Computed values

- MgCd2ZnSe4 (space group I-4), (114) surface: r2SCAN+rVV10 surface energy 0.7 J/m2
- monoclinic Al$_{5}$As$_{3}$Se$_{3}$ (space group #8), (010) surface plane: r2SCAN surface energy 0.6 J/m2
- orthorhombic Sc$_{2}$Cu$_{3}$Al$_{5}$ (space group #36), (100) surface plane: r2SCAN surface energy 1.6 J/m2
- orthorhombic NbPtSi (space group #62), (001) surface plane: r2SCAN surface energy 2.3 J/m2